According to r2SCAN+rVV10, one H2 molecule in ordinary-density a-SiO2 constructed with a bond-switching algorithm (guest at the saddle point in one glass model's migration bottleneck, inside a ring with 9 Si and 9 O members, centred 2.13 Å from the nearest atom before gas insertion, tightest contact H to O 2.24 Å) (remark: the glass is a bond-switching model) has a highest harmonic frequency of the guest (host atoms fixed) of 4470 cm-1, a 2nd highest guest harmonic frequency in the frozen-host approximation of 740 cm-1, a rigid-host harmonic frequency ω of guest mode 3 (in descending order of frequency) of 400 cm-1, a rigid-host harmonic frequency ω of guest mode 4 (in descending order of frequency) of 310 cm-1 and a rigid-host harmonic frequency ω of guest mode 5 (in descending order of frequency) of 190 cm-1.
At the rev-vdW-DF2 level, CH3C(O)CHCCH on the Sc/Si-terminated ScSi(010) surface (c < a < b setting) (remark: the program warned about an electronic state) shows a net Bader charge of the adsorbate of -2.23 e, a change in work function due to adsorption of one adsorbate per 1.16 nm² of 0.27 eV and a largest harmonic frequency of the adsorbed species of 3032 cm-1.
According to r2SCAN+rVV10//rev-vdW-DF2, the elementary step cyclo[CH(O)CHCHCHCH]* + O* -> cyclo[CCHCH(O)CHCH]* + OH* on the Mo(321) surface (remark: not checked against measurements) has an energy of reaction with all species adsorbed separately of 0.67 eV.
According to r2SCAN, a Ga2Se3 monolayer (α-In2Se3 prototype) (in a form with sixfold metals and the middle anion centred (AbCaB), on the polar form's lattice) (remark: not checked against measurements) has a total-energy difference E − E(polar) of 518.63 meV per 5-atom cell.
According to CCSD(T)//ωB97X-D3(BJ), the gas-phase reaction HF + Si(NH2)(OSiH3)3 → NH3 + SiF(OSiH3)3 (second reactant: a molecular model of an amino group on oxide; surface modeled: silicon oxynitride) (remark: not checked against measurements) has a reaction enthalpy ΔH_r (298 K) of -83.7 kJ mol⁻¹.
At the r2SCAN level, an interstitial nitrogen impurity at the (113) twin interface in C54 TiSi2 (solute density 1.4 per nm², axis labels chosen so that a < b < c) (remark: not checked against measurements) shows a ΔE_seg, most stable site, referenced to the like site in bulk TiSi2 (negative for binding) of -1.83 eV.
At the r2SCAN level, crystalline germanium (Fd-3m) with 8.1×10²⁰ cm⁻³ of bismuth impurities occupying 1.85% of the lattice sites (periodically doped with neutral impurities, r2SCAN cell parameters from before doping, excluding SOC, CB edge read at the L point) (remark: the same calculation in HSE06 missed its lab check; the band edge that is followed isn't the host's outermost in this method) shows a calculated E_g(doped) − E_g(undoped), taken between host-like band edges of -0.043 eV.
According to harmonic transition-state theory on RPBE//rev-vdW-DF2, H2* → 2 H* on CH2CHCH2-precovered Rh(111) (2.0 CH2CHCH2/nm²) (1.01 nm² of surface per periodic cell) has a log10 of the backward rate constant in site⁻¹ s⁻¹ at 300 °C and unit coverages of 8.7 and a log10 γ (reaction probability per gas-phase collision with the surface, no blocking by the layer, 300 °C) of -0.6.
According to PBE0-D3(BJ), the gas-phase reaction SiMe3(OEt) → SiHMe3 + MeCHO (remark: not checked against measurements) has a ΔrH(298 K) of 168.8 kJ mol⁻¹ and a ΔS(298 K, 1 bar) for the reaction of 162 J/(mol K).
At the r2SCAN on r2SCAN+rVV10 geometries level, a surface Si atom (bonded to 4 Ni and Si, and to O of the adsorbate; 0.1 Å above the adsorbate-free surface's top heavy atom) beside intact adsorbed O2 on clean NiSi(010) (Pnma setting, b the shortest axis) (at a coverage of 0.89/nm²) (remark: the thin slab distorts; the surface is metastable, as it has a lower form; at best metastable, as a reacted form is lower) shows a Bader charge on Si in the ground state of 1.07 e and a final-state Bader charge of Si, including the core-hole charge of 0.38 e.
At the ωB97M-V without VV10//ωB97X-D3(BJ) level, gaseous SiMe2(NH2) (name: amidodimethylsilicon) shows a permanent dipole moment of 0.73 D.
At the rev-vdW-DF2 with HSE06 band edges level, vanadium substituting for Ti in anatase titanium dioxide (Δμ_i = 0 for all elements, relative to the elemental phases) (remark: not checked against measurements) shows a defect formation energy E^f for a mid-gap Fermi level of 1.61 eV and an equilibrium charge state for a mid-gap Fermi level of 1 e.